Computed values

r²SCAN gives Ni₈Ge₂Si (space group Immm) a mean atomic volume of 11.3 Å³/atom.
r²SCAN predicts that Y₃Co₂In₃ (space group C2/m) has a mean atomic volume of 22.8 Å³/atom.